Calculated properties

* trigonal HfO6Sb2 [P3]: r2SCAN total magnetic moment per atom 0.0 μ_B/atom
* rhombohedral CaInMgP2 [R-3m]: r2SCAN+rVV10 total magnetic moment per atom 0.0 μ_B/atom
* hexagonal CuNiSr2 [P63/mmc]: r2SCAN total magnetic moment per atom 0.0 μ_B/atom
* BiCdO2(IO3) [Aem2]: r2SCAN+D4 total magnetic moment per atom 0.0 μ_B/atom
* monoclinic ISbTe [C2/m]: rev-vdW-DF2 total magnetic moment per atom 0.0 μ_B/atom
* rhombohedral PSiTh2 [R-3m]: PBEsol total magnetic moment per atom 0.0 μ_B/atom
* trigonal CsGeO4V [P3m1]: r2SCAN+rVV10 total magnetic moment per atom 0.0 μ_B/atom
* orthorhombic BBeZr [Pmma]: r2SCAN total magnetic moment per atom 0.0 μ_B/atom
* NbSe2Br2 [P-1]: r2SCAN+rVV10 total magnetic moment per atom 0.0 μ_B/atom
* monoclinic Ba3Cu8LaP15 [C2/c]: r2SCAN total magnetic moment per atom 0.0 μ_B/atom
* rhombohedral Cl3LiPb [R3c]: r2SCAN+rVV10 total magnetic moment per atom 0.0 μ_B/atom
* La2C2I [C2/m]: r2SCAN+rVV10 total magnetic moment per atom 0.0 μ_B/atom
* Li8Pt4GaSb3 [P-43m]: r2SCAN total magnetic moment per atom 0.0 μ_B/atom
* tetragonal O4Rb2Te [P4122]: r2SCAN total magnetic moment per atom 0.0 μ_B/atom
* monoclinic Hf2S6SrTa [C2/m]: r2SCAN total magnetic moment per atom 0.0 μ_B/atom
* trigonal NOP [P32]: r2SCAN total magnetic moment per atom 0.0 μ_B/atom
* tetragonal H2PbSc2 [I4/mmm]: r2SCAN total magnetic moment per atom 0.0 μ_B/atom
* tetragonal BaSn3Zn [I4mm]: r2SCAN total magnetic moment per atom 0.0 μ_B/atom
* trigonal CReW [P3m1]: r2SCAN total magnetic moment per atom 0.0 μ_B/atom
* orthorhombic LaSbTe [Pnma]: r2SCAN+D4 total magnetic moment per atom 0.0 μ_B/atom
* rhombohedral O3RhSc [R3c]: r2SCAN+rVV10 total magnetic moment per atom 0.0 μ_B/atom
* rhombohedral ClSc [R-3m]: r2SCAN+rVV10 (remark: the magnetic order is undecided) total magnetic moment per atom 0.4 μ_B/atom
* hexagonal Ag2Ba [P6/mmm]: r2SCAN total magnetic moment per atom 0.0 μ_B/atom
* cubic CaGeNa2O4 [P213]: r2SCAN total magnetic moment per atom 0.0 μ_B/atom
* trigonal Ge2O6Sn [P-31m]: HSE06 total magnetic moment per atom 0.0 μ_B/atom
* orthorhombic Cl3InMg [Pnma]: r2SCAN+rVV10 total magnetic moment per atom 0.0 μ_B/atom
* tetragonal B2Nb2Si [P4/mbm]: PBEsol total magnetic moment per atom 0.0 μ_B/atom
* CaNi4B4 [P42/nmc]: r2SCAN total magnetic moment per atom 0.0 μ_B/atom
* KBi(SO4)2 [P-3]: r2SCAN total magnetic moment per atom 0.0 μ_B/atom
* tetragonal Cs2F5NbO [I4mm]: r2SCAN total magnetic moment per atom 0.0 μ_B/atom
* NaLiAu [Pnma]: r2SCAN total magnetic moment per atom 0.0 μ_B/atom
* orthorhombic BaHf2O6Sr [Cmcm]: r2SCAN total magnetic moment per atom 0.0 μ_B/atom